crystal  space group  system  theory  remark  result
(0 0 1) Ir1 Pt2 surface  Immm, #71  film thickness 4.2 Å  DFT (PBE)  -  mean distance to the nearest neighbour 2.706 Å; distance between the film's outermost nuclei 2.681 Å; shortest distance between two atoms 2.681 Å
TaW2ZrSeS7  Pm  -  r2SCAN+D3(BJ)  -  density 6.630 g/cm³; mean distance to the nearest neighbour 2.444 Å; lattice constant a 5.776 Å; lattice constant b 3.300 Å; lattice constant c 12.40 Å; β of the conventional cell 90.29 °
titanium dioxide(B)  C2/m, #12  N substituting for O (site 3 of 4), doped with 12.5% nitrogen  DFT (PBE)  -  net spin moment of the cell 1 μB; largest spin moment on one atom 0.541 μB
ordered Mg0.5Zn0.5O  P4/mmm, #123  -  DFT (PBEsol)  -  elastic Debye temperature 656.2 K
spinel magnesium indium oxide  -  neutral H at an interstitial site, 28-atom supercell, referenced to the pure elements  LAK  doubtful: it includes the strain energy of another functional's geometry  defect formation energy 2.1 eV
Ge1 Si1 Sn1  P-3m1, #164  Ga substituting for Si, site fraction 1/8  DFT (PBEsol)  -  substitution energy -0.2 eV
Br6 Ca1 Pd1  R-3, #148  Ag substituting for Pd, site fraction 1/4  DFT (PBEsol)  doubtful: it includes the strain energy of another functional's geometry  substitution energy 1.6 eV
2H-molybdenum ditelluride  -  -  rev-vdW-DF2  -  hole mass (harmonic mean over directions) 1.283 m_e
(1 0 1) Co1 Sc2 surface  I4/mcm, #140  film thickness 10.5 Å  DFT (PBE)  -  surface energy 1.3 J/m²
C3 Nb1 Ta2  Immm, #71  -  DFT (r2SCAN)  -  volume 11 Å³ per atom
WMoGe4  Cmme  (110) surface, 8.1 Å film  DFT (PBEsol)  -  density of states within about 0.2 eV of the Fermi level 0.517 states/eV per atom
Hg2MgSTe2  Imm2  (100) surface, 8.9 Å film  DFT (PBEsol)  -  mean distance to the nearest neighbour 2.615 Å; distance between the film's outermost nuclei 7.266 Å; shortest distance between two atoms 2.387 Å